Computed values

When CoPtCu5 (R3m) (+1.2% biaxial strain in the (0001) plane) is calculated with PBEsol, the DOS near EF (about ±0.2 eV) is 0.540 states/eV per atom, the spin polarization around the Fermi energy is -36.73 %, the maximum site-projected spin moment is 1.626 μB and the half-trace of the in-plane stress tensor (compression negative) is 4.400 GPa.
When Co4Ru5 (I4/mmm) (+1% uniaxial strain along [110]) is calculated with r2SCAN, the DOS near EF (about ±0.2 eV) is 1.177 states/eV per atom, the ΔE vs. the undeformed cell is 1.267 meV atom⁻¹ and the stress along the uniaxial loading direction (positive for tension) is 3.460 GPa.
We ran WC on Au₂Te₂Se (C2/m, monoclinic) (remark: doubtful: the cells may differ in a second way, such as a distortion that only some of them made, so their differences needn't come from the stated change) and found that its DOS near EF (about ±0.2 eV) is 0.498 states/eV per atom.
We ran PBEsol on WGe₂ (P6₂22, hexagonal) and found that its DOS near EF (about ±0.2 eV) is 0.277 states/eV per atom.
We ran PBEsol+SOC on Ge₉Sn (I4̄, tetragonal) ((001) in-plane biaxial strain of +1.6%, no out-of-plane cell relaxation) and found that its DOS near EF (about ±0.2 eV) is 0.025 states/eV per atom.
When WMoIr₂Ru₄ (Amm2, orthorhombic) is calculated with HSE06, the DOS near EF (about ±0.2 eV) is 0.349 states/eV per atom.
We ran LDA on SnCdTeSe (P4/mmm, tetragonal) (at p = 3 GPa) and found that its DOS near EF (about ±0.2 eV) is 0.177 states/eV per atom and its avg. Fermi velocity vF is 7.886 10⁵ m/s.
When Hf4C2GeZn (P-6m2) is calculated with mBEEF, the DOS near EF (about ±0.2 eV) is 0.423 states/eV per atom.